First-principles data

r2SCAN+rVV10 on rescaled r2SCAN geometries gives I in an interstitial position in cubic RuAl (space group Pm-3m, no. 221) (host Al forced off its site and replaced there by I, exposed to 1 bar HI + 1 bar H<sub>2</sub>, compound formation suppressed) (remark: not checked against measurements; the lowest interstitial has a host atom off its site, which may take a high barrier to reach; the small cell strains the interstitial, raising its energy) a log10 of the solubility in I atoms per host atom (100 °C) of -116.5, a log10 of the solubility in I atoms per host atom (400 °C) of -66.6 and a log10 of the solubility in I atoms per host atom (800 °C) of -43.3. r2SCAN+rVV10 on rescaled r2SCAN geometries predicts that interstitial I in Pt (space group Fm-3m) (under 1 bar each of HI and H2, if no compound forms) (remark: not checked against measurements; run without spin, though r2SCAN would give the crystal moments; the small cell strains the interstitial, raising its energy) has a log10 of the solubility in I atoms per host atom (100 °C) of -107.4, a log10 of the solubility in I atoms per host atom (400 °C) of -61.6 and a log10 of the solubility in I atoms per host atom (800 °C) of -40.3. r2SCAN+rVV10 on rescaled r2SCAN geometries gives I in an interstitial position in cubic RhAl (space group Pm-3m, no. 221) (in equilibrium with HI and H<sub>2</sub> at 1 bar each, compound phases excluded) (remark: not checked against measurements; the small cell strains the interstitial, raising its energy) a log10 of the solubility in I atoms per host atom (100 °C) of -175.2, a log10 of the solubility in I atoms per host atom (400 °C) of -99.4 and a log10 of the solubility in I atoms per host atom (800 °C) of -64.1.